First-principles data

Formula  Symmetry  System  Method  ΔE vs. the undeformed cell [meV/atom]  Applied uniaxial stress (σ > 0 for tension) [GPa]
antifluorite Rb2Te  Fm-3m  -3% uniaxial strain along [001], other dimensions held  DFT-PBE  3.235  -0.669
fluorite-type CoSi2  Fm-3m  -3% uniaxial strain along [001]  GFN1-xTB (tight binding)  4.199  -3.464